Computed values

Within MACE-MPA-0 (machine-learned potential), Cu<sub>3</sub>AgOS (R3m) (remark: doubtful: it relaxed to a cell whose proportions differ from the given one's by over 8%) is found to have a stiffness matrix element C44 of 4.21 GPa, a Hill-averaged Poisson ratio of 0.462, a longitudinal wave speed c<sub>L</sub> in a polycrystal of 3.026 km/s, a polycrystalline shear wave velocity of 0.804 km/s and a θ<sub>D</sub> from elastic constants of 104.9 K. Within SevenNet-l3i5 (machine-learned potential), hcp potassium is found to have an energy relative to bcc of -4.72 meV/atom. Within MACE-MPA-0 (machine-learned potential), SnZrSe<sub>4</sub> (Imma) (ε<sub>biax</sub> = +2% in the (100) plane) is found to have a V/N of 29.1 Å3/atom. RuZrSr<sub>2</sub>O<sub>6</sub> (I4/m) (ε<sub>biax</sub> = +1.5% in the (001) plane) was studied in r²SCAN, where its strain perpendicular to the (001) plane equals -0.878 %.